Calculated properties

adsorbate-free Ru(0001) surface, ordered monolayer of the thiol C11H25NS (R-SH → RS* + ½ H2, R = 11-aminoundecyl), 3.97 molecules per nm², 1 per cell by rev-vdW-DF2 -> number of gauche bonds in the tails 0 per cell, mean number of bonds to the surface 3 per molecule, mean bond length from the molecule's S to the surface's Ru 2.32 Å
Zn2SiO4 in the amorphous state, reaction Zn-O + H2O → Zn-OH + H-O of one molecule with one Zn-O bond, at one 2.07 Å bond picked as typical, with the attacked Zn bonded to 5 O, and the leaving O to 1 Si and 3 Zn at angles of 96°, 117° and 121° to the bond by PBE0-D3(BJ) on r2SCAN+rVV10 geometries (remark: a learned potential made the glass; a higher saddle may lie on the way) -> computed gap of the cell at Γ (at the transition state) 4.89 eV
reaction SiCl3F(a) → SiCl3(a) + F(a) on IrSi(011), Si termination, b < a < c axis convention by harmonic transition-state theory on optB88-vdW//rev-vdW-DF2 (remark: the same calculation in rev-vdW-DF2 missed its lab check on barriers; the path may rise further; only an estimate, as no saddle converged; further bonds break past the saddle) -> log10 of the forward rate constant in s⁻¹ (200 °C) 2.9, log10 of the forward rate constant in s⁻¹ (300 °C) 4.5, log10 of the forward rate constant in s⁻¹ (400 °C) 5.7, log10 of the backward rate constant in s⁻¹ (300 °C, per site at unit coverages) -7.0, log10 of the reaction probability per collision from the gas (300 °C) -7.3
gaseous NbOBr2, name: dibromooxoniobium by ωB97X-D3(BJ) -> zero-point energy 0.124 eV
hydroxylated low-cristobalite SiO2(101) with 4.9 non-geminal silanols per nm², etch step (*NH)(*O)2SiF + H(g) → (*O)2SiHF + *NH• (H• breaking the Si-N back bond, from the Si side; NH in place of one of the site's O neighbours), 1.63 nm² cell by r2SCAN+rVV10 -> zero-point correction to the adsorption energy before reaction 0.02 eV
zinc orthostannate (Zn2SnO4) (No. 91), Ge substituting for Zn, on the 4a site with 6 O neighbours at a mean 2.13 Å, with the pure elements as reservoirs by rev-vdW-DF2 with HSE06 band edges (remark: a lower state may be missing; not checked against measurements) -> formation energy with Fermi level in mid gap -1.55 eV, most stable charge with Fermi level in mid gap 2 e
the gas-phase dissociative electron attachment e⁻ + GaH3(C2H4) → GaH2(C2H4) + H⁻ by PBE0-D3(BJ)//ωB97X-D3(BJ) (remark: not checked against measurements) -> thermochemical threshold energy at 0 K 2.16 eV
the gas-phase protolysis Ga(CH3)3 + H2O2 → Ga(CH3)2(OOH) + CH4 by transition-state theory with Eckart tunneling on PW6B95-D3(BJ)//ωB97X-D3(BJ) (remark: the same calculation in ωB97M-V missed its lab check on rates) -> log10 of the rate constant in cm³ molecule⁻¹ s⁻¹ (100 °C, high-pressure limit) -18.9, log10 of the rate constant in cm³ molecule⁻¹ s⁻¹ (200 °C, high-pressure limit) -17.9, log10 of the rate constant in cm³ molecule⁻¹ s⁻¹ (300 °C, high-pressure limit) -17.1, log10 of the rate constant in cm³ molecule⁻¹ s⁻¹ (400 °C, high-pressure limit) -16.6
AlN with dual cation substitution by Mg (12.5%) and Mo (4.17%) in the layered-hexagonal (h-BN-type) phase, layers held planar, stress-free, one quasi-random Al40Mg6Mo2N48 cell by DFT-LDA (remark: not checked against measurements) -> lattice constant a 3.313 Å, lattice constant c 4.159 Å
rutile tin dioxide (No. 136), N substituting for O complexed with an O vacancy, charge +2, spin 1/2, about C2v symmetry, nucleus: O with 3 Sn at 2.04 to 2.07 Å, 3.45 Å from the atom with the most spin, mean of 2 alike by DD-PBE0 on HSE06 geometries -> isotropic ¹⁷O hyperfine coupling a 0.27 MHz, axial ¹⁷O hyperfine coupling b (A∥ = a + 2b) -0.73 MHz, quadrupole coupling eQVzz/h of ¹⁷O 6.50 MHz, net spin on the atom (in its Voronoi cell) 0.003 electrons
free pair of neutral silver and tin atoms, lowest electronic state found, spin-unrestricted by scalar-relativistic ωB97M-V (remark: unlike r2SCAN's) -> net number of unpaired spins (0.5 Å apart) 3
underdense amorphous InGaZnO4 of density 5.24 g/cm³, O atom (bonded to 2 In and 1 Zn; 3.89 Å from the defect) at an O vacancy holding two H (charge +2; as one H on metal and a hydroxyl; the missing O was bonded to 2 Ga and 1 Zn; nearest metals Ga at 1.8 Å, Zn at 2.0 Å, Ga at 2.7 Å, Zn at 3.1 Å and Zn at 3.6 Å) by LAK on r2SCAN geometries (remark: such values missed their lab check; a learned potential made the glass) -> quadrupole coupling C_Q of ¹⁷O 3.42 MHz
gaseous SH(OiPr), name: hydrido(isopropoxo)sulfur by binary-encounter-Bethe (BEB) theory on Hartree-Fock orbitals with an ωB97M-V threshold (remark: not checked against measurements) -> total electron-impact ionization cross section at 10 eV 0.121 Å², total electron-impact ionization cross section at 12 eV 0.498 Å², total electron-impact ionization cross section at 15 eV 1.47 Å², total electron-impact ionization cross section at 20 eV 4.15 Å², total electron-impact ionization cross section at 30 eV 8.33 Å², total electron-impact ionization cross section at 50 eV 12.0 Å²
amorphous multicomponent oxide with In, Ga and Zn cations in a mole ratio of 3:1:1, Zn atom (bonded to 4 O; 2.07 Å from the defect) at an O vacancy (charge +2; the missing O was bonded to 2 In, 1 Ga and 1 Zn; nearest metals Zn at 2.1 Å, In at 2.5 Å, In at 2.5 Å, Ga at 2.7 Å and In at 3.5 Å) by HSE06 on r2SCAN geometries (remark: such values missed their lab check; a learned potential made the glass; includes a lasting rearrangement of the glass; the sign means little, as η is near 1) -> quadrupole coupling C_Q of ⁶⁷Zn -27.4 MHz
Me-amd loss from adsorbed Al(Me-amd)Cl2, giving AlCl2* + Me-amd*, on Al/Rh-terminated RhAl(110), Me-amd: N,N'-dimethylacetamidinate by r2SCAN+rVV10//rev-vdW-DF2 (remark: this method puts whole depositions too far uphill) -> reaction energy (each species adsorbed separately) 0.27 eV
Si self-diffusion along the Σ5 (210)[001] symmetric tilt grain boundary in diamond-cubic Si, charge 0 by HSE06 hybrid DFT (remark: not checked against measurements; a lower path may exist) -> migration barrier of the Si vacancy (along [001]) 1.96 eV, migration barrier of the Si vacancy (along [1-20]) 2.20 eV, migration barrier of the Si self-interstitial (along [001]) 0.78 eV, migration barrier of the Si self-interstitial (along [1-20]) 0.79 eV
I atom transfer from adsorbed SiClI3 to the Si-terminated NbSi2(10-12) surface, leaving SiClI2* by harmonic transition-state theory on RPBE//rev-vdW-DF2 (remark: the surface itself rearranges) -> log10 of the backward rate constant in s⁻¹ (300 °C, per site at unit coverages) -0.7, log10 of the reaction probability per collision from the gas (300 °C) -9.4
the gas-phase dissociation AlClI⁺ → AlCl + I⁺ by ωB97M-V//ωB97X-D3(BJ) (remark: not checked against measurements) -> dissociation energy at 0 K 4.25 eV
gaseous RuClBr2, name: dibromochlororuthenium by binary-encounter-Bethe (BEB) theory on Hartree-Fock orbitals with an ωB97M-V threshold (remark: not checked against measurements; Hartree-Fock's electronic state may differ from DFT's) -> total electron-impact ionization cross section at 10 eV 0.0319 Å², total electron-impact ionization cross section at 12 eV 0.340 Å², total electron-impact ionization cross section at 15 eV 2.25 Å², total electron-impact ionization cross section at 20 eV 5.91 Å², total electron-impact ionization cross section at 30 eV 10.5 Å², total electron-impact ionization cross section at 50 eV 14.0 Å²
GaN (wurtzite), Lu content 16.7% of cation sites, (0001) film at +1% biaxial strain, one quasi-random Ga40Lu8N48 cell, uniform polarization reversal through the layered hexagonal structure by HSE06 on r2SCAN+rVV10 geometries (remark: not checked against measurements) -> switching barrier 416.6 meV per formula unit
a-In-Zn-O (cation ratio In:Zn = 2:1), Zn atom (bonded to 4 O; 3.35 Å from the defect) at an O vacancy holding one H (charge +1; as H on metal; the missing O was bonded to 3 In and 1 Zn; nearest metals Zn at 2.2 Å, In at 2.2 Å, In at 2.3 Å, In at 2.3 Å and Zn at 3.4 Å) by HSE06 on r2SCAN geometries (remark: such values missed their lab check; a learned potential made the glass) -> quadrupole coupling C_Q of ⁶⁷Zn 27.3 MHz
Ge (Fd-3m) doped with 1.85 at.% substitutional Te (8.1×10²⁰ cm⁻³), periodic array of neutral dopants, at the undoped r2SCAN lattice, no spin-orbit coupling, conduction band edge taken at L by TASK on r2SCAN geometries (remark: not checked against measurements) -> Fermi level above the conduction band edge (undoped host with as many electrons in rigid bands) 0.600 eV, density of states at the Fermi level (undoped host with as many electrons in rigid bands) 7.3e+21 per eV per cm³
substitutional P on Al sites at the (101)[010] symmetric tilt grain boundary of θ-phase CuAl2, one solute atom per 0.92 nm² by DFT (PBEsol) (remark: not checked against measurements; a lower structure of the clean boundary exists) -> segregation energy from a substitutional site in bulk CuAl2 (negative if bound) (most stable site) -0.21 eV
gas-phase reaction Al(N(CH3)2)2(iPr-amd) → Al(CH3CH(CH2)NC(CH3)NCH(CH3)CH3)(N(CH3)2) + HN(CH3)2, iPr-amd: N,N'-diisopropylacetamidinate by rev-vdW-DF2//PBE0-D3(BJ) (remark: the same calculation in ωB97M-V missed its lab check on main-group barriers; the saddle lies below the separated products) -> activation enthalpy at 298 K (one step) 196.0 kJ/mol
bare m-HfO2(-111) surface, reaction Hf(tfac)3* + Htfac(g) → Hf(tfac)4* + H* (on O) (tfac = trifluoroacetylacetonate) at a top Hf atom (originally bonded to 6 O), 1.31 nm² cell by rev-vdW-DF2//r2SCAN+rVV10 (remark: not checked against measurements; a state may be metastable; crowded by its periodic images) -> reaction energy of the ligand's uptake -1.55 eV
gas-phase DI process e⁻ + Sb(SH)3 → 2e⁻ + Sb(SH)2⁺ + SH by B2GP-PLYP-D3(BJ)//ωB97X-D3(BJ) (remark: not checked against measurements) -> thermochemical threshold energy at 0 K 9.76 eV
niobium (Nb) (No. 229), C bound to a monovacancy, vacancies in equilibrium, under 1 bar each of CH4 and H2, if no compound forms by PBEsol on rescaled r2SCAN geometries (remark: not checked against measurements) -> log10 of the solubility in C atoms per host atom (100 °C) -28.2, log10 of the solubility in C atoms per host atom (400 °C) -12.7, log10 of the solubility in C atoms per host atom (800 °C) -5.3
non-crystalline Si3N4 with 4.3 surface NH2 and 4.3 surface NH per square nanometer, HfCl4 adsorbed on a full inhibitor layer of 1,2,4-triazole (bound by triazole + NH2* → C2H2N3* + NH3; 3.4 per nm²), less one molecule per cell,, 1.16 nm² cell by r2SCAN+rVV10 (remark: not checked against measurements; one patch of a glass that a learned potential made; the slab has a lower form) -> molecular adsorption energy (negative if bound) -2.06 eV
ligand-loss step on Al/Ir-terminated IrAl(110) (Ir(CH3C(CH2)CH3)(CO)3* → Ir(CO)3* + CH3C(CH2)CH3*) by r2SCAN+rVV10//rev-vdW-DF2 (remark: the same calculation in rev-vdW-DF2 missed its lab check; no saddle, and the path may rise further) -> energy of the proposed path's top above the adsorbed reactant 0.18 eV
alpha-GeTe (R3m), Zr on Ge's site by r2SCAN+rVV10 -> distance from the Zr atom to its nearest neighbour, Te (charge +2) 2.93 Å, displacement of the Zr atom from the lattice site (charge +2) 0.43 Å, distance from the Zr atom to its nearest neighbour, Te (charge +1) 2.79 Å, displacement of the Zr atom from the lattice site (charge +1) 2.70 Å, distance from the Zr atom to its nearest neighbour, Ge (charge 0) 2.78 Å, displacement of the Zr atom from the lattice site (charge 0) 2.76 Å
gas-phase silylation Cu(acac)2 + SiH4 → Cu(SiH3)(acac) + Hacac, Hacac: acetylacetone (enol), acac: acetylacetonate by ωB97X-D3(BJ) -> reaction entropy at 298 K and 1 bar 64.5 J/(mol K), zero-point contribution to the reaction enthalpy 7.2 kJ/mol
the gas-phase reaction Ru(C2H5)Cp(CO) + Si(OH)(CH3)(OSiH3)2 → RuH(OSi(CH3)(OSiH3)2)(C2H5)Cp(CO), second reactant: a molecular model of a silanol beside a methyl; surface modeled: a low-k organosilicate by transition-state theory with Eckart tunneling on PW6B95-D3(BJ)//ωB97X-D3(BJ) (remark: not checked against measurements) -> log10 of the rate constant in cm³ molecule⁻¹ s⁻¹ (100 °C, high-pressure limit) -28.1, log10 of the rate constant in cm³ molecule⁻¹ s⁻¹ (200 °C, high-pressure limit) -25.8, log10 of the rate constant in cm³ molecule⁻¹ s⁻¹ (300 °C, high-pressure limit) -24.3, log10 of the rate constant in cm³ molecule⁻¹ s⁻¹ (400 °C, high-pressure limit) -23.2